Calculated properties

a-HfO₂ with a surface OH coverage of 6.7 per nm², reaction O-H* + HfCpCl3 → O-HfCl3* + CpH (HfCpCl3 = trichloro(cyclopentadienyl)hafnium) at a full inhibitor layer of aniline (bound by aniline + OH* → C6H6N* + H2O; 4.2 per nm²), supercell area 1.19 nm², p_gas = 10 Pa by transition-state theory on r2SCAN+rVV10 (remark: not checked against measurements; a surface atom is drawn up, over an unknown barrier; from a constrained structure, not a true saddle; one patch of a glass that a learned potential made; the final products' energy is unknown; the inhibitors move aside, over an unknown barrier; with estimated vibrations) -> log₁₀ of the net reaction rate per surface site (s⁻¹) at 150 °C, side reactions ignored -38.7, log₁₀ of the net reaction rate per surface site (s⁻¹) at 250 °C, side reactions ignored -31.7, log₁₀ of the net reaction rate per surface site (s⁻¹) at 350 °C, side reactions ignored -26.9
pristine TiN(100), reaction C2H5S* → C2H4 + S* + H* at a full inhibitor layer of diethyl sulfide (bound by Et2S → C2H5S* + C2H5*; 2.2 per nm²), A = 1.78 nm² per cell by transition-state theory on r2SCAN+rVV10 (remark: this method missed its lab check on layers' densities and losses; with estimated vibrations) -> log₁₀ of the net reaction rate per surface site (s⁻¹) at 150 °C, side reactions ignored -9.3, log₁₀ of the net reaction rate per surface site (s⁻¹) at 250 °C, side reactions ignored -5.0, log₁₀ of the net reaction rate per surface site (s⁻¹) at 350 °C, side reactions ignored -2.0, log₁₀ of the net reaction rate per surface site (s⁻¹) at 450 °C, side reactions ignored 0.2
α-cristobalite SiO₂(101) slab terminated with chlorine at 4.9 atoms/nm², reaction RuCp2 → Ru(C5H5)* + C5H5* (opening one of the surface's Si-O bonds; RuCp2 = bis(cyclopentadienyl)ruthenium), A = 1.63 nm² per cell by ωB97M-V//r2SCAN+rVV10 (remark: not checked against measurements; other bonds change too) -> E(adsorbed products) − E(separated reactants) 5.16 eV
clean Ru(0001) surface, reaction Hf(NMe2)4 → C8H23HfN4* + H* (by C-H scission; Hf(NMe2)4 = tetrakis(dimethylamido)hafnium) at a full inhibitor layer of octylphosphonic acid (bound by OctPO3H2 → PC8H18O3* + ½ H2; 5.7 per nm²), less one molecule per cell,, A = 1.57 nm² per cell by rev-vdW-DF2//r2SCAN+rVV10 (remark: not checked against measurements; from a constrained structure, not a true saddle; the reference layer relaxed to a lower form) -> apparent barrier (transition state vs. separated reactants) 6.20 eV, activation barrier from the adsorbed state 6.83 eV, E_TS(inhibited) − E_TS(uninhibited), each at its best site 9.04 eV
bare W(110), reaction SiH(NMe2)3 → Si(NMe2)3* + H* (SiH(NMe2)3 = tris(dimethylamino)silane) at a full inhibitor layer of butanethiol (bound by BuSH → C4H9S* + ½ H2; 6.1 per nm²), less one molecule per cell,, 1.48 nm² cell, gas at 10 Pa by transition-state theory on r2SCAN+rVV10 (remark: not checked against measurements; from a constrained structure, not a true saddle; the final products' energy is unknown; the inhibitors move aside, over an unknown barrier; the reference layer relaxed to a lower form; with estimated vibrations) -> log₁₀ of the net reaction rate per surface site (s⁻¹) at 150 °C, side reactions ignored -44.6, log₁₀ of the net reaction rate per surface site (s⁻¹) at 250 °C, side reactions ignored -36.8, log₁₀ of the net reaction rate per surface site (s⁻¹) at 350 °C, side reactions ignored -31.5